Relaxed structures from a DFT study of SiH2Cl adsorbed on Si-terminated C54-TiSi2(111) precovered with 15.4 F per nm²

They can include metastable forms and reference structures, such as a clean host or a free molecule. Learned potentials proposed many of the starting structures, and made any amorphous part.

A slab (ClF21H2Si49Ti24), relaxed in rev-vdW-DF2 with the first 30 atoms held:
97
Lattice="11.8869 0 0 -3.2621 11.4608 0 0 0 25" pbc="T T F"
Si 0.07 2.651 6
Si 6.014 2.651 6
Si 2.945 6.471 6
Si 8.889 6.471 6
Si -0.123 10.292 6
Si 5.82 10.292 6
Si 3.042 1.896 6.934
Si 8.986 1.896 6.934
Si -0.026 5.716 6.934
Si 5.917 5.716 6.934
Si 2.849 9.536 6.934
Si 8.792 9.536 6.934
Ti 5.072 0.384 7.256
Ti 11.016 0.384 7.256
Ti 2.004 4.204 7.256
Ti 7.947 4.204 7.256
Ti -1.065 8.024 7.256
Ti 4.879 8.024 7.256
Ti -0.968 3.448 8.19
Ti 4.975 3.448 8.19
Ti 1.907 7.269 8.19
Ti 7.85 7.269 8.19
Ti -1.162 11.089 8.19
Ti 4.782 11.089 8.19
Si 1.062 1.936 8.512
Si 7.005 1.936 8.512
Si 3.937 5.757 8.512
Si 9.88 5.757 8.512
Si 0.868 9.577 8.512
Si 6.812 9.577 8.512
Si 3.981 1.161 9.406
Si 9.958 1.188 9.441
Si 0.939 5.016 9.43
Si 6.894 5.059 9.407
Si 3.823 8.815 9.425
Si -2.074 8.851 9.426
Si 2.86 3.431 9.633
Si 8.822 3.462 9.702
Si -0.155 7.258 9.658
Si 5.822 7.31 9.718
Si 2.699 11.096 9.693
Si 8.662 11.082 9.708
Si 8.775 6.492 10.647
Si 5.968 2.689 10.679
Si 2.924 6.504 10.692
Si -0.208 10.27 10.739
Si 5.73 10.315 10.728
Si -0.059 2.633 10.786
Ti 7.79 8.862 10.922
Ti 1.964 1.109 10.992
Ti 7.93 1.169 11.007
Ti -1.113 4.94 10.962
Ti 4.896 4.954 10.955
Ti 1.856 8.788 11.023
Si 3.849 2.698 11.834
Ti 4.882 0.316 11.947
Ti 1.885 4.198 11.883
Ti 7.662 4.398 11.866
Ti -1.135 7.995 11.865
Ti 10.846 0.284 11.959
Si 0.827 6.429 11.957
Ti 4.876 7.867 11.974
Si 9.751 2.702 12.129
Si 3.811 10.346 12.14
Si -2.095 10.331 12.349
F 6.044 5.694 12.421
Si 8.034 8.602 13.219
Si 7.099 1.79 13.327
Si 1.384 1.639 13.407
Si 10.22 5.376 13.399
F 1.987 8.66 13.549
F 6.823 3.413 13.643
F 3.937 6.829 13.589
F 0.786 10.773 13.638
F 1.056 3.289 13.666
F 8.557 5.254 13.706
F -1.689 7.051 13.749
Si 0.387 9.114 13.661
F -0.159 1.107 13.832
F 5.529 1.31 13.757
F 9.852 2.805 13.783
Si 2.954 5.476 13.906
F -1.906 10.509 14.024
F 6.355 11.01 14.001
F 5.511 8.631 14.162
Si 4.942 10.191 14.158
F 2.253 1.424 14.73
F 7.787 1.355 14.717
F 3.998 4.599 14.763
F -0.989 4.96 14.782
F 1.993 6.103 15.031
F 0.123 8.896 15.22
Si 8.315 8.327 15.594
F 4.359 10.319 15.62
H 7.549 7.082 15.89
H -2.148 8.218 15.977
Cl 7.485 9.89 16.65

A slab (ClF21H2Si49Ti24), relaxed in rev-vdW-DF2 with the first 30 atoms held:
97
Lattice="11.8869 0 0 -3.2621 11.4608 0 0 0 25" pbc="T T F"
Si 0.07 2.651 6
Si 6.014 2.651 6
Si 2.945 6.471 6
Si 8.889 6.471 6
Si -0.123 10.292 6
Si 5.82 10.292 6
Si 3.042 1.896 6.934
Si 8.986 1.896 6.934
Si -0.026 5.716 6.934
Si 5.917 5.716 6.934
Si 2.849 9.536 6.934
Si 8.792 9.536 6.934
Ti 5.072 0.384 7.256
Ti 11.016 0.384 7.256
Ti 2.004 4.204 7.256
Ti 7.947 4.204 7.256
Ti -1.065 8.024 7.256
Ti 4.879 8.024 7.256
Ti -0.968 3.448 8.19
Ti 4.975 3.448 8.19
Ti 1.907 7.269 8.19
Ti 7.85 7.269 8.19
Ti -1.162 11.089 8.19
Ti 4.782 11.089 8.19
Si 1.062 1.936 8.512
Si 7.005 1.936 8.512
Si 3.937 5.757 8.512
Si 9.88 5.757 8.512
Si 0.868 9.577 8.512
Si 6.812 9.577 8.512
Si 3.954 1.184 9.432
Si 9.968 1.222 9.399
Si 0.934 5.035 9.411
Si 6.831 5.02 9.433
Si -2.085 8.831 9.418
Si 3.803 8.812 9.419
Si 2.878 3.493 9.641
Si 2.649 11.113 9.637
Si 8.793 3.491 9.664
Si -0.155 7.261 9.661
Si 5.783 7.298 9.703
Si 8.636 11.089 9.693
Si 5.935 2.579 10.63
Si 0.01 2.706 10.707
Si 2.948 6.478 10.696
Si 8.839 6.516 10.701
Si -0.214 10.286 10.77
Si 5.895 10.364 10.784
Ti 7.964 1.166 10.938
Ti 7.828 8.827 10.932
Ti 1.917 1.096 11.034
Ti -1.092 4.986 10.974
Ti 1.807 8.754 10.972
Ti 4.952 4.903 11.148
Si 3.743 10.368 11.725
Si 3.814 2.61 11.805
Si 9.84 2.767 11.944
Ti 1.917 4.221 11.903
Si 6.857 6.762 11.948
Ti -1.114 7.954 11.917
Ti 4.898 0.305 11.958
Ti 10.934 0.428 11.957
Ti 7.667 4.177 11.994
Si 0.862 6.434 11.989
Ti 4.752 8.009 11.973
Si -2.196 10.292 12.208
F 5.893 4.401 12.899
Si 7.413 1.347 13.383
F 10.409 1.993 13.391
Si 10.12 5.481 13.363
Si 1.643 1.644 13.61
F 4.016 6.893 13.633
F 2.066 8.72 13.576
F 0.768 10.768 13.637
F 1.248 3.308 13.72
Si 0.453 9.089 13.696
F 5.776 1.176 13.761
F 8.511 5.192 13.783
F -1.868 7.127 13.771
Si 2.953 5.579 13.919
F -2.017 10.192 13.872
F 7.139 10.828 13.857
F 7.614 2.846 14.042
F 5.294 9.103 14.066
F 2.967 1.635 14.533
F 7.995 0.43 14.609
F 0.543 1.121 14.67
F -1.03 4.907 14.662
F 3.886 4.687 14.874
Si 6.528 9.743 14.914
F 1.962 6.274 14.983
F 7.596 8.577 14.993
F 0.172 8.908 15.257
H 9.677 0.661 16.952
Si 5.939 10.717 16.969
H 4.473 10.584 17.146
Cl 6.932 9.636 18.408

A slab (ClF21H2Si49Ti24), relaxed in rev-vdW-DF2 with the first 30 atoms held:
97
Lattice="11.8869 0 0 -3.2621 11.4608 0 0 0 25" pbc="T T F"
Si 0.07 2.651 6
Si 6.014 2.651 6
Si 2.945 6.471 6
Si 8.889 6.471 6
Si -0.123 10.292 6
Si 5.82 10.292 6
Si 3.042 1.896 6.934
Si 8.986 1.896 6.934
Si -0.026 5.716 6.934
Si 5.917 5.716 6.934
Si 2.849 9.536 6.934
Si 8.792 9.536 6.934
Ti 5.072 0.384 7.256
Ti 11.016 0.384 7.256
Ti 2.004 4.204 7.256
Ti 7.947 4.204 7.256
Ti -1.065 8.024 7.256
Ti 4.879 8.024 7.256
Ti -0.968 3.448 8.19
Ti 4.975 3.448 8.19
Ti 1.907 7.269 8.19
Ti 7.85 7.269 8.19
Ti -1.162 11.089 8.19
Ti 4.782 11.089 8.19
Si 1.062 1.936 8.512
Si 7.005 1.936 8.512
Si 3.937 5.757 8.512
Si 9.88 5.757 8.512
Si 0.868 9.577 8.512
Si 6.812 9.577 8.512
Si 3.94 1.027 9.366
Si 9.989 1.212 9.419
Si 0.882 5.063 9.376
Si 6.921 5.056 9.429
Si -2.133 8.81 9.438
Si 3.816 8.84 9.433
Si 2.791 3.62 9.537
Si 8.879 3.472 9.701
Si -0.158 7.289 9.669
Si 5.76 7.254 9.716
Si 8.635 11.048 9.662
Si 2.724 11.117 9.703
Si 6.139 2.806 10.637
Si 2.825 6.536 10.645
Si 0.006 2.679 10.724
Si -0.249 10.232 10.744
Si 5.727 10.315 10.733
Si 8.758 6.465 10.805
Ti 1.922 1.032 10.987
Ti 8.004 1.229 11.005
Ti -1.049 4.984 10.986
Ti 4.856 4.993 10.988
Ti 1.84 8.82 11.043
Ti 7.732 8.779 10.954
Si 3.95 2.53 11.249
Ti 4.872 0.283 11.946
Ti 10.895 0.369 11.858
Ti 2.023 4.147 11.882
Ti -1.15 7.967 11.882
Ti 7.833 4.218 11.96
Ti 4.688 7.984 11.969
Si 9.962 2.731 12.247
Si 0.902 6.432 12.183
Si 3.847 10.524 12.169
Si 6.758 6.545 12.304
Si -2.316 10.189 12.279
F 3.828 4.598 12.786
F 2.185 1.241 13.257
Si 7.101 1.779 13.286
Si -1.524 5.493 13.395
F 1.855 8.942 13.506
Si 0.578 1.609 13.621
F 1.014 3.279 13.551
Si 0.201 9.271 13.645
F 0.591 10.932 13.585
F 5.521 1.342 13.709
F 6.842 3.4 13.683
F -1.889 7.121 13.71
F 3.601 7.072 13.714
F 10.129 2.751 13.923
F 8.855 4.955 13.868
F 5.587 8.779 13.88
F -2.302 10.423 13.941
F 6.623 11.082 13.869
Si 5.16 10.364 14.099
Si 2.186 6.332 14.223
F 7.816 1.318 14.666
F -0.649 5.215 14.715
Si 6.699 6.462 14.812
F 2.625 4.987 14.951
F 0.509 1.457 15.204
H 5.302 6.724 15.23
F -0.089 9.155 15.206
H 7.087 5.148 15.37
F 1.717 7.221 15.45
F 4.848 10.37 15.649
Cl 7.892 7.897 15.703

A slab (ClF21H2Si49Ti24), relaxed in rev-vdW-DF2 with the first 30 atoms held:
97
Lattice="11.8869 0 0 -3.2621 11.4608 0 0 0 25" pbc="T T F"
Si 0.07 2.651 6
Si 6.014 2.651 6
Si 2.945 6.471 6
Si 8.889 6.471 6
Si -0.123 10.292 6
Si 5.82 10.292 6
Si 3.042 1.896 6.934
Si 8.986 1.896 6.934
Si -0.026 5.716 6.934
Si 5.917 5.716 6.934
Si 2.849 9.536 6.934
Si 8.792 9.536 6.934
Ti 5.072 0.384 7.256
Ti 11.016 0.384 7.256
Ti 2.004 4.204 7.256
Ti 7.947 4.204 7.256
Ti -1.065 8.024 7.256
Ti 4.879 8.024 7.256
Ti -0.968 3.448 8.19
Ti 4.975 3.448 8.19
Ti 1.907 7.269 8.19
Ti 7.85 7.269 8.19
Ti -1.162 11.089 8.19
Ti 4.782 11.089 8.19
Si 1.062 1.936 8.512
Si 7.005 1.936 8.512
Si 3.937 5.757 8.512
Si 9.88 5.757 8.512
Si 0.868 9.577 8.512
Si 6.812 9.577 8.512
Si 3.954 1.183 9.431
Si 9.968 1.222 9.399
Si 0.933 5.035 9.411
Si 6.831 5.02 9.433
Si -2.086 8.831 9.418
Si 3.803 8.812 9.419
Si 2.876 3.494 9.639
Si 2.65 11.112 9.637
Si 8.794 3.491 9.665
Si -0.155 7.262 9.661
Si 5.783 7.298 9.702
Si 8.635 11.089 9.694
Si 5.936 2.579 10.628
Si 0.01 2.704 10.708
Si 2.949 6.478 10.695
Si 8.84 6.516 10.702
Si -0.214 10.286 10.77
Si 5.896 10.364 10.79
Ti 7.963 1.165 10.937
Ti 7.827 8.826 10.932
Ti 1.919 1.096 11.031
Ti -1.092 4.986 10.975
Ti 1.806 8.754 10.97
Ti 4.953 4.903 11.149
Si 3.742 10.367 11.726
Si 3.813 2.611 11.798
Si 9.84 2.767 11.945
Ti 1.917 4.222 11.902
Si 6.856 6.76 11.947
Ti -1.113 7.953 11.919
Ti 4.897 0.306 11.955
Ti 10.934 0.429 11.962
Ti 7.668 4.175 11.994
Si 0.864 6.434 11.988
Ti 4.752 8.008 11.972
Si -2.198 10.294 12.205
F 5.895 4.395 12.9
Si 7.407 1.343 13.382
F 10.411 1.992 13.39
Si 10.122 5.476 13.364
Si 1.656 1.646 13.601
F 4.017 6.893 13.634
F 2.07 8.72 13.591
F 0.77 10.768 13.639
F 1.251 3.307 13.718
Si 0.457 9.089 13.699
F 5.765 1.19 13.75
F 8.511 5.189 13.783
F -1.864 7.123 13.773
Si 2.956 5.577 13.918
F -2.014 10.178 13.867
F 7.133 10.838 13.884
F 7.621 2.835 14.049
F 5.297 9.096 14.074
F 2.978 1.643 14.527
F 7.967 0.399 14.59
F 0.557 1.112 14.654
F -1.031 4.902 14.665
F 3.892 4.689 14.875
Si 6.537 9.729 14.917
F 1.964 6.268 14.986
F 7.614 8.564 14.959
F 0.169 8.91 15.26
Si 5.993 10.61 17.032
Cl 10.055 1.03 17.111
H 4.516 10.624 17.172
H 6.643 9.732 18.038

A slab (F21Si48Ti24), relaxed in rev-vdW-DF2 with the first 30 atoms held:
93
Lattice="11.8869 0 0 -3.2621 11.4608 0 0 0 25" pbc="T T F"
Si 0.07 2.651 6
Si 6.014 2.651 6
Si 2.945 6.471 6
Si 8.889 6.471 6
Si -0.123 10.292 6
Si 5.82 10.292 6
Si 3.042 1.896 6.934
Si 8.986 1.896 6.934
Si -0.026 5.716 6.934
Si 5.917 5.716 6.934
Si 2.849 9.536 6.934
Si 8.792 9.536 6.934
Ti 5.072 0.384 7.256
Ti 11.016 0.384 7.256
Ti 2.004 4.204 7.256
Ti 7.947 4.204 7.256
Ti -1.065 8.024 7.256
Ti 4.879 8.024 7.256
Ti -0.968 3.448 8.19
Ti 4.975 3.448 8.19
Ti 1.907 7.269 8.19
Ti 7.85 7.269 8.19
Ti -1.162 11.089 8.19
Ti 4.782 11.089 8.19
Si 1.062 1.936 8.512
Si 7.005 1.936 8.512
Si 3.937 5.757 8.512
Si 9.88 5.757 8.512
Si 0.868 9.577 8.512
Si 6.812 9.577 8.512
Si 3.968 1.203 9.401
Si 9.937 1.231 9.384
Si 6.814 4.932 9.403
Si 0.935 5.041 9.413
Si -2.122 8.86 9.394
Si 3.71 8.873 9.361
Si 2.868 3.474 9.646
Si 5.659 7.453 9.562
Si 2.665 11.161 9.646
Si 8.821 3.508 9.687
Si -0.16 7.29 9.712
Si 8.606 11.122 9.661
Si 5.959 2.56 10.65
Si 0.026 2.673 10.725
Si 2.951 6.471 10.696
Si 9.051 6.604 10.699
Si -0.129 10.321 10.704
Si 5.893 10.332 10.746
Ti 1.975 1.115 10.975
Ti 7.969 1.125 10.961
Ti -1.044 4.954 11.005
Ti 1.804 8.738 11.025
Ti 7.846 8.814 11.008
Ti 4.901 4.838 11.125
Si 6.828 6.53 11.384
Si 3.734 10.301 11.71
Si 3.826 2.595 11.811
Ti 1.912 4.193 11.904
Si -2.136 10.41 11.949
Ti 4.952 0.325 11.964
Ti 10.893 0.36 11.995
Si 9.873 2.722 11.958
Ti 7.695 4.124 12.004
Si 0.907 6.449 11.996
Ti -1.105 8.041 12.011
Ti 4.785 7.953 11.951
F 5.913 4.47 12.883
F 7.855 8.505 13.238
Si 7.479 1.355 13.427
F 10.437 1.985 13.413
Si 10.143 5.43 13.381
F -1.623 9.67 13.409
Si 1.746 1.558 13.516
F 4.168 6.722 13.586
Si 1.553 9.136 13.563
F 5.825 1.283 13.738
F 1.255 3.175 13.73
F 8.488 5.3 13.7
F 5.496 8.884 13.703
F 1.06 10.755 13.726
F 7.132 10.807 13.73
F -1.699 7.068 13.808
Si 3.037 5.475 13.913
F 7.685 2.919 13.964
F 0.654 0.815 14.45
F 3.03 1.553 14.489
F 0.415 8.461 14.485
F 2.833 9.152 14.54
Si 6.992 9.258 14.547
F 8.023 0.504 14.671
F -1.128 4.776 14.702
F 3.918 4.534 14.865
F 2.104 6.259 14.963
